Relaxed structures from a DFT study of the gas-phase oxidative addition IrCl3 + H2O → IrH(OH)Cl3

They can include metastable forms and fragments. Learned potentials proposed many of the starting structures.

A free molecule (3 Cl, 2 H, 1 Ir and 1 O atoms, triplet), relaxed in ωB97X-D3(BJ):
7
pbc="F F F"
Ir 0.03 0.356 -0.093
Cl 1.525 -0.475 1.438
Cl 1.413 1.985 -0.64
Cl -1.621 1.049 -1.456
H 0.571 -0.58 -1.177
O -1.175 -0.905 0.615
H -0.744 -1.43 1.312

A free molecule (3 Cl, 2 H, 1 Ir and 1 O atoms, singlet), relaxed in ωB97X-D3(BJ):
7
pbc="F F F"
Ir 0.345 -0.092 -0.069
Cl 2.061 -0.282 -1.499
Cl -1.47 -0.208 1.411
Cl 1.626 -0.022 1.71
H -0.129 -1.554 -0.193
O -0.773 1.089 -0.891
H -1.659 1.068 -0.469

The reactants' complex (3 Cl, 2 H, 1 Ir and 1 O atoms, triplet), relaxed in ωB97X-D3(BJ):
7
pbc="F F F"
Ir 0.596 0.426 -0.174
Cl 1.316 -0.007 1.916
Cl 2.473 1.374 -0.773
Cl -0.267 0.495 -2.253
O -1.214 -0.437 0.408
H -1.734 -0.834 -0.308
H -1.169 -1.018 1.184
